Calculated properties

SnZrPb2O6 (space group Amm2)
functional: HSE06@PBE
calculated band gap: 3.39 eV